First-principles data

## amorphous Hf0.85Ta0.09Si0.06O2.045
r2SCAN+rVV10 results
remark: a learned potential made the glass
minimum thermal conductivity at 300 K (Cahill-Pohl model): 0.91 W/(m·K)
Cahill-Pohl minimum thermal conductivity at high temperature: 1.0 W/(m·K)
longitudinal acoustic (LA) sound velocity vLA: 4.68 km s⁻¹
transverse sound velocity vt: 2.48 km s⁻¹